DFT results

Sr3CaCu in Pm-3m | r2SCAN meta-GGA | reflectance (450 nm): 53 % | reflectance (550 nm): 69 % | reflectance (633 nm): 75 % | reflectance (650 nm): 74 %
Pt2Sn in I4/mmm | r2SCAN meta-GGA | reflectance (450 nm): 52 % | reflectance (550 nm): 55 % | reflectance (633 nm): 55 % | reflectance (650 nm): 54 %
Ta6Nb5Au in Immm | r2SCAN meta-GGA | reflectance (450 nm): 52 % | reflectance (550 nm): 59 % | reflectance (633 nm): 66 % | reflectance (650 nm): 66 %
Mg2PdSn in Pmmn | r2SCAN meta-GGA | reflectance (450 nm): 65 % | reflectance (550 nm): 69 % | reflectance (633 nm): 69 % | reflectance (650 nm): 69 %
YRu2As2 in I4/mmm | r2SCAN meta-GGA | reflectance (450 nm): 44 % | reflectance (550 nm): 41 % | reflectance (633 nm): 49 % | reflectance (650 nm): 49 %
SrSn4 in Imma | r2SCAN meta-GGA | reflectance (450 nm): 72 % | reflectance (550 nm): 75 % | reflectance (633 nm): 74 % | reflectance (650 nm): 74 %
Mg3Zn7Ga2 in R-3m | r2SCAN meta-GGA | reflectance (450 nm): 81 % | reflectance (550 nm): 79 % | reflectance (633 nm): 79 % | reflectance (650 nm): 79 %
Rb2PtNpO6 in I4/mmm | r2SCAN meta-GGA | reflectance (450 nm): 18 % | reflectance (550 nm): 22 % | reflectance (633 nm): 29 % | reflectance (650 nm): 28 %